First-principles data

We ran r2SCAN on the triclinic Ti3Al3La5O18 (10-1) surface (space group P-1, No. 2) and found that its surface energy is 1.35 J/m².
When the (10-11) surface of Sr2Pd6Si (space group R-3m) is calculated with r2SCAN, the surface energy is 1.07 J/m².
We ran r²SCAN+rVV10 on the cubic AlSb (331) surface (space group F-43m, No. 216) (remark: may be polar) and found that its surface energy is 0.98 J/m².
We ran r2SCAN on the (100) surface of BaSrGeSi3 (space group Pnma) and found that its surface energy is 0.58 J/m².
When the triclinic AgBi2SbO10Te2 (110) surface (space group P-1, No. 2) is calculated with r2SCAN, the surface energy is 0.32 J/m².
When the rhombohedral Hf2N (10-14) surface (space group R-3m, No. 166) is calculated with r2SCAN, the surface energy is 1.70 J/m².
When the rhombohedral MgTlLiNaSbSe4 (0001) surface (space group R3m, No. 160) is calculated with r2SCAN (remark: may be polar), the surface energy is 0.56 J/m².
When the tetragonal Ag2SeS (110) surface (space group I-42d, No. 122) is calculated with r2SCAN, the surface energy is 0.09 J/m².
We ran r2SCAN on the tetragonal Pd2Ni14B (111) surface (space group I4/mmm, No. 139) and found that its surface energy is 1.97 J/m².
We ran r2SCAN on the inverse spinel Ga2NiO4 (110) surface (space group Imma, No. 74) and found that its surface energy is 1.61 J/m².
We ran r2SCAN on the (10-1) surface of Hf5TaC6 (space group C2/m) and found that its surface energy is 1.79 J/m².
We ran r2SCAN on the monoclinic Ru2Tm2Pr3 (110) surface (space group C2/c, No. 15) and found that its surface energy is 1.05 J/m².
When the orthorhombic Ta2Ti7O7N2 (320) surface (space group Amm2, No. 38) is calculated with r2SCAN, the surface energy is 1.96 J/m².
We ran r2SCAN on the orthorhombic Cu2NiSc (011) surface (space group Pmmn, No. 59) (non-spin-polarized) and found that its surface energy is 1.72 J/m².
When the hexagonal BN (11-20) surface (space group P63mc, No. 186) is calculated with r²SCAN+rVV10, the surface energy is 3.01 J/m².
We ran r²SCAN+rVV10 on the hexagonal CsXe34I (11-22) surface (space group P-6m2, No. 187) and found that its surface energy is 0.08 J/m².
We ran r2SCAN on the rhombohedral Ba3Si2Te6 (01-12) surface (space group R-3c, No. 167) and found that its surface energy is 0.25 J/m².
We ran r2SCAN on the cubic ZrRu2Si (110) surface (space group Fm-3m, No. 225) and found that its surface energy is 2.22 J/m².
When the rhombohedral Cu15O8 (0001) surface (space group R-3m, No. 166) is calculated with r²SCAN+U+rVV10, the surface energy is 0.68 J/m².
When the (113) surface of AgSbTe2 (space group P4/mmm) is calculated with r²SCAN+rVV10, the surface energy is 0.43 J/m².
We ran r2SCAN on the cubic Zn4Sr4Ge19 (100) surface (space group I-43m, No. 217) and found that its surface energy is 0.77 J/m².
When the triclinic Ta4IrIn3Bi7TlO28 (011) surface (space group P1, No. 1) is calculated with r2SCAN, the surface energy is 0.89 J/m².
We ran r2SCAN on the trigonal Ti6O (0001) surface (space group P-31c, No. 163) and found that its surface energy is 2.13 J/m².
When the monoclinic NbRuO4 (111) surface (space group P21/c, No. 14) is calculated with r2SCAN, the surface energy is 1.36 J/m².
When the tetragonal NiMo4Ge3 (211) surface (space group I4/mcm, No. 140) (non-spin-polarized) is calculated with r2SCAN, the surface energy is 1.97 J/m².
When the orthorhombic Au4Pt3IrZr4 (010) surface (space group Amm2, No. 38) is calculated with LDA, the surface energy is 1.70 J/m².
We ran r2SCAN on the hexagonal Co3MgB2 (11-20) surface (space group P6/mmm, No. 191) (non-spin-polarized) and found that its surface energy is 2.71 J/m².
When the (10-14) surface of Hf2TaW3 (space group R-3m) is calculated with r2SCAN, the surface energy is 3.09 J/m².
We ran r2SCAN on the monoclinic CaGe (10-4) surface (space group P21/c, No. 14) and found that its surface energy is 0.65 J/m².
When the triclinic Sc7PtBi7PbSr16O48 (110) surface (space group P-1, No. 2) is calculated with r2SCAN, the surface energy is 1.17 J/m².
When the orthorhombic HgSiI2 (201) surface (space group Pmma, No. 51) is calculated with r²SCAN+rVV10, the surface energy is 0.08 J/m².
When the monoclinic NbTi5C4 (11-2) surface (space group C2/m, No. 12) is calculated with r2SCAN, the surface energy is 1.88 J/m².